Computed values

crystal	case	theory	remark	result
monolayer h-BN	etch step F2(g) → F (near the surface, with no covalent bond to it) + F (on 1 B) (F2 breaking its F-F bond), A_cell = 1.35 nm²	r²SCAN+rVV10	a structure isn't fully relaxed	Δμ_⊥ per cell (initial surface → adsorbed products, outward positive) -0.60 e Å
amorphous Si3N4 with 4.3 NH2 and 4.3 NH per nm²	reaction N-H* + Si2Cl6 → N-Si(SiCl3)Cl2* + HCl, 1.16 nm² cell	HSE06-D3(BJ)//r²SCAN+rVV10	not checked against measurements; its edge-sharing tetrahedra may be unusually reactive; one patch of a glass that a learned potential made; the slab has a lower form	reaction energy between isolated reactants and isolated products -0.59 eV
adsorbate-free Co(0001)	F atom (bonded to 3 Co of the surface) of the adsorbed product of the step MoF6 → MoF5* + F*, 1.19 nm⁻² coverage	PBEsol ΔSCF on r²SCAN+rVV10 geometries	not checked against measurements; the product may have lower forms	BE(F 1s) + Φ(adsorbate-free surface) − BE(F 1s, F bonded to Mo in MoF6 gas) -4.19 eV
rock salt ZnO with Ti on 2.08% of the cation sites and compensating vacancies on 2.08% of the cation sites	stress-free, one quasi-random Zn46TiO48 cell	DFT (LDA)	not checked against measurements	a lattice parameter 4.212 angstrom